formula & case & theory & E$_{surf}$ [J/m2] \\
\hline
Ti$_{4}$GeC$_{3}$ MAX phase & (10-10) slab & r2SCAN meta-GGA & 2.0 \\